Calculated properties

Calculations on SiGe3 [No. 187] with DFT-HSE06 yield a calculated band gap Eg of 0.73 eV.
With HSE06@PBE, we obtain for Sn2GeSi3N8 [Pm] (+0.75% biaxial strain in the (001) plane) a calculated band gap Eg of 3.25 eV.
When unstrained SrHfO3 (cubic perovskite, Pm-3m) is measured, the band gap is 6.1 eV. Calculations on SrHfO3 [No. 74] (ε_[100] = -1%, uniaxial) with HSE06@PBE yield a calculated band gap Eg of 5.85 eV.
Calculations on a 2D sheet of HfZrSn2Te8 with DFT-PBE yield a calculated band gap Eg of 0.00 eV.